Computed values

Formula & Symmetry & Functional & Result \\
\hline
C14H13NO3S & P-1, no. 2 & HSE06 & computed bandgap 3.67 eV \\
AcAlPuO6 & P312, no. 149 & r²SCAN+U & E_VBM − E_VBM(opposite spin) 0.54 eV; energy separation between the spin-up and spin-down conduction band minima 0.74 eV \\
ScTiAl6 & P4/mmm & r²SCAN & bulk modulus K 104 GPa \\
Ca2Rh2AsP & Pmc21, no. 26 & r²SCAN & average atomic basin volume of calcium from Bader analysis 13.5 Å^3; average atomic basin volume of rhodium from Bader analysis 23.7 Å^3; average atomic basin volume of arsenic from Bader analysis 25.4 Å^3; average atomic basin volume of phosphorus from Bader analysis 20.4 Å^3 \\